Simulation summary

At the DFT (r2SCAN) level, half-Heusler HfIrBi shows a heat of formation of -0.7 eV/atom.
According to DFT (r2SCAN), Sc4SiON2 [P63/mmc] has a theoretical band-gap energy of 0.0 eV.
According to r2SCAN+rVV10, a (114) slab of tetragonal niobium arsenide [I4_1md] has a surface formation energy of 2.4 J/m^2.
At the DFT (r2SCAN) level, the (120) surface of Li4RhH4 [I4/m] shows a surface formation energy of 0.7 J/m^2.